Computed values

- Y6Ge3TeS2 (space group C2/m): r2SCAN+rVV10 permittivity at 633 nm (ε1) 4.7, permittivity at 633 nm (ε2) 10